DFT results

## Y2NiSiO6 (Pca21)
r2SCAN+U results
largest atom-resolved magnetic moment: 1.65 μ_B
net magnetization: 0.00 T
energy gain of the FM state over the most stable alternative spin configuration: -10 meV per magnetic atom

## NiTi2Te5 (C2/m, No. 12)
r2SCAN+rVV10 results
crystallographic density Dx: 6.20 g/cm³
formation energy ΔEcp relative to the most competing phases: 71 meV atom⁻¹
cohesive energy (E_coh): 4.02 eV atom⁻¹
electronic density of states at the Fermi level N(EF): 0.38 per eV per atom

## Ti2CoPd5 (Cmcm, No. 63)
PBEsol results
modulus of rigidity (G): 93 GPa
modulus of elasticity: 243 GPa

## CoAu2Te5 (P2/m)
r2SCAN+rVV10 results
E_form: -0.04 eV atom⁻¹

## Sc2Ti2N3 (C2/m, No. 12)
r²SCAN results
modulus of rigidity (G): 138 GPa
modulus of elasticity: 332 GPa

## ScAl2N3 (P63/mmc)
r²SCAN results
crystallographic density Dx: 4.16 g/cm³
formation energy ΔEcp relative to the most competing phases: 271 meV atom⁻¹
cohesive energy (E_coh): 5.81 eV atom⁻¹

## TiNb2O3 (P4/mmm, No. 123)
r²SCAN results
E_form: -2.41 eV atom⁻¹

## Mg2ZrO3 (R-3, No. 148)
r²SCAN results
remark: the magnetic order is undecided
largest atom-resolved magnetic moment: 0.12 μ_B
net magnetization: 0.06 T
absolute value of the spin polarization at EF: 100 %

## beta-NaFeO2-type CdGeN2, light: 520, lifetime: 1, gap: HSE06, bands: semilocal
HSE06, with r2SCAN's spin-orbit correction results
theoretical band gap Eg in the photovoltaic cell: 2.26 eV

## FeGeF7 (P4_2/mmc, No. 131)
r2SCAN+U+rVV10 results
crystallographic density Dx: 3.02 g/cm³
formation energy ΔEcp relative to the most competing phases: 190 meV atom⁻¹

## Na2NbSbO6 (R3, No. 146)
G0W0 with the Bethe-Salpeter equation (from r2SCAN) results
theoretical optical bandgap at the G0W0/BSE level: 4.23 eV
lowest direct exciton energy (G0W0+BSE): 4.26 eV
theoretical exciton binding energy included in the optical gap: 0.99 eV

## Hf2TiO6 (P-1, No. 2), ISPIN = 1
r²SCAN results
theoretical minimum direct band gap: 3.81 eV